Computed values

According to GGA-PBE, baddeleyite-type TaNO (-4.5% (001) biaxial strain, out-of-plane dimension fixed) has a mean distance to the nearest neighbour of 1.969 Å, a shortest distance from O to its first shell of neighbours of 1.951 Å and a longest distance from O to its first shell of neighbours of 2.145 Å.
At the GGA-PBE level, a 2D sheet of WMoO4 shows a mean distance to the nearest neighbour of 2.034 Å, a height between the outermost atoms of 2.462 Å, a lattice constant a of 2.829 Å, a lattice constant b of 4.901 Å and a mean distance from the O site to its 3 nearest neighbours of 2.045 Å.